Simulation summary

DFT-HSE06 gives Sb4Te4SeS3 (space group P1, no. 1) (remark: doubtful: the cells may differ in a second way, such as a distortion that only some of them made, so their differences needn't come from the stated change) an energy of mixing from SbTeSe and SbTeS in the C2/m structure of -11.04 meV/atom.